{"formula": "orthorhombic K2Te2O7", "sg": "Imma", "xc": "r²SCAN", "calculated band gap [eV]": 1.21}
{"formula": "monoclinic NaIr(SO4)2", "sg": "C2/m", "xc": "r²SCAN", "E_form [eV per atom]": -1.38}
{"formula": "tetragonal Sr4Hf3O10", "sg": "I4/mmm", "xc": "PBE", "mean atomic volume [A^3/atom]": 14.8}
{"formula": "rhombohedral Mo3SbS3", "sg": "R-3", "xc": "r2SCAN+rVV10", "E_form [eV per atom]": -0.50}
{"formula": "cubic Cs3BiF6", "sg": "Fm-3m", "xc": "PBE", "E_form [eV per atom]": -2.62}
{"formula": "monoclinic WO2I2 (tungsten(VI) dioxydiiodide)", "sg": "C2/c", "xc": "PBE", "mean atomic volume [A^3/atom]": 27.0}
{"formula": "CeGdAs", "sg": "I4/mmm", "xc": "r²SCAN", "calculated band gap [eV]": 0.00}
{"formula": "orthorhombic Rb2Fe3Te4", "sg": "Ibam", "xc": "r2SCAN+rVV10", "net magnetic moment μ [Bohr magnetons per atom]": 0.00}
{"formula": "NaNiMnO4", "sg": "P21/m", "xc": "r2SCAN+U", "remark": "the magnetic order is undecided", "highest magnetic moment on any atom [μ_B]": 2.63, "magnetic polarization J [T]": 0.59, "min(E_non-FM) − EFM [meV per magnetic atom]": 0.0}
{"formula": "orthorhombic FeF4 (iron(IV) fluoride)", "sg": "Cmce", "xc": "r2SCAN+U", "volume increase of the Li-filled structure relative to the unfilled host [%]": 20.9, "mean lithium intercalation potential [V]": 4.83, "mean binding energy of lithium in the interstices [eV per atom]": 4.83, "number of Li atoms inserted per formula unit": 2, "energy of the Li-filled structure relative to competing phases [meV per atom]": 39}
{"formula": "ThPt2", "sg": "P4/nmm", "case": "no spin", "xc": "r²SCAN", "density [g/cm³]": 16.22, "cohesion energy [eV per atom]": 7.03, "density of states at the Fermi level [per eV per atom]": 0.354}
{"formula": "cubic Cs2FeAlO4", "sg": "F-43m", "xc": "r2SCAN+U", "density [g/cm³]": 4.70, "formation energy ΔEcp relative to the most competing phases [meV per atom]": 30}
{"formula": "orthorhombic Ta3Ni4IrPt2", "sg": "Pmmn", "xc": "r²SCAN", "density [g/cm³]": 16.23, "cohesion energy [eV per atom]": 6.58, "density of states at the Fermi level [per eV per atom]": 0.67}
{"formula": "rhombohedral Li4Mo3O8", "sg": "R3m", "xc": "r2SCAN+U", "E_form [eV per atom]": -2.08}
{"formula": "orthorhombic Na2Co2O5", "sg": "Ccc2", "xc": "r²SCAN", "E_form [eV per atom]": -1.28}
{"formula": "tetragonal ScBN2", "sg": "I-42d", "xc": "r²SCAN", "mean atomic volume [A^3/atom]": 8.6}
{"formula": "tetragonal Ca3CoFe4O12", "sg": "I4_1/acd", "xc": "r2SCAN+U", "density [g/cm³]": 4.21}
{"formula": "monoclinic AgCuO2", "sg": "C2/m", "xc": "r2SCAN+rVV10", "elastic shear modulus [GPa]": 21, "Young modulus [GPa]": 57}
{"formula": "orthorhombic BaCdS2", "sg": "Pnma", "xc": "r²SCAN", "net magnetic moment μ [Bohr magnetons per atom]": 0.00}
{"formula": "tetragonal V2OCl2", "sg": "I4/mmm", "xc": "r²SCAN", "highest magnetic moment on any atom [μ_B]": 1.97, "magnetic polarization J [T]": 0.00, "min(E_non-FM) − EFM [meV per magnetic atom]": -339}
{"formula": "hexagonal CaPd2", "sg": "P6_3/mmc", "xc": "r²SCAN", "density [g/cm³]": 7.44, "cohesion energy [eV per atom]": 4.12, "density of states at the Fermi level [per eV per atom]": 0.31}
{"formula": "rhombohedral CuNi4O8", "sg": "R-3m", "case": "element: Li", "xc": "r²SCAN", "average Li intercalation voltage [V]": 3.72, "Li intercalation capacity [mAh/g]": 62}
{"formula": "CsTlIn2Te4", "sg": "I422", "xc": "r2SCAN+rVV10", "mean atomic volume [A^3/atom]": 35.9}
{"formula": "rhombohedral ordered Mg0.5Zn0.5O", "sg": "R-3m", "xc": "HSE06", "mean atomic volume [A^3/atom]": 9.5}
{"formula": "CaInAlTe4", "sg": "I-4", "xc": "HSE06", "calculated smallest valence-to-conduction band separation at the same k-point [eV]": 2.91}
{"formula": "orthorhombic DyCuGe2", "sg": "Cmcm", "xc": "r²SCAN", "remark": "4f moments left out", "net magnetic moment μ [Bohr magnetons per atom]": 0.00}
{"formula": "trigonal Ca2Ge2ICl5", "sg": "P-3m1", "xc": "HSE06", "calculated smallest valence-to-conduction band separation at the same k-point [eV]": 0.55}
{"formula": "GaGe3O6", "sg": "Pmn21", "xc": "r²SCAN", "mean atomic volume [A^3/atom]": 11.3}
{"formula": "Zr2Se3S", "sg": "P-3m1", "xc": "r2SCAN+rVV10", "E_form [eV per atom]": -1.62}
{"formula": "rhombohedral RbAgPd2F6", "sg": "R32", "xc": "r²SCAN", "E_form [eV per atom]": -1.71}
{"formula": "triclinic Cr7Ni2Sb8", "sg": "P1", "xc": "r²SCAN", "mean atomic volume [A^3/atom]": 20.1}
{"formula": "triclinic Tl2C15F2", "sg": "P1", "xc": "r2SCAN+rVV10", "mean atomic volume [A^3/atom]": 11.8}